First-principles data

* monoclinic ZrO2 [P21/c], vacancy of O next to interstitial H, charge +1, on the O site with 3 Zr at 2.05 to 2.16 Å, atom: Zr with 6 O at 2.04 to 2.19 Å and 1 H at 2.18 Å, 2.1 Å from the defect: PBEsol ΔSCF on r2SCAN geometries (remark: such values missed their lab check, which had only other elements; the H fills the vacancy) E_B(Zr 3d) − E_B(Zr 3d, perfect crystal) 0.30 eV